- SrCaTi2O6 in Pmc21: r²SCAN (remark: without LO-TO splitting) maximum zone-center phonon frequency (no LO-TO splitting) 828 cm⁻¹
- Ti4P3 in I-43d: r²SCAN λ_e-ph 0.60, relative contribution of the three lowest phonon branches to λ 11 %, superconducting transition temperature 4.2 K, T_c (anisotropic) 4.1 K, T_c^McMillan 4.5 K, T_c^AD 4.6 K
- Sn4GeTe5 in I4, p-type transport: r2SCAN + SOC (remark: The undoped crystal's own electrons and holes change the coefficient by 10 μV/K or more up to 10¹⁹ per cm³ at 600 K and up to 10²⁰ at 900 K, and the second set's often at heavier doping and lower temperature too. Those values hang on the gap, and on giving electrons and holes the same relaxation time. r2SCAN usually makes a gap too narrow. HSE06 gives these bands a gap of 0.35 eV) Seebeck coefficient (1e+18 cm⁻³ doping, 300 K) 374 uV/K, Seebeck coefficient (1e+19 cm⁻³ doping, 300 K) 201 uV/K, Seebeck coefficient (1e+20 cm⁻³ doping, 300 K) 98 uV/K, Seebeck coefficient (1e+21 cm⁻³ doping, 300 K) 32 uV/K
- NdCrTeO6 in P-31c: r2SCAN+U Te–O nearest-neighbor distance 1.93 Å, Cr–O nearest-neighbor distance 1.99 Å, Nd–O nearest-neighbor distance 2.40 Å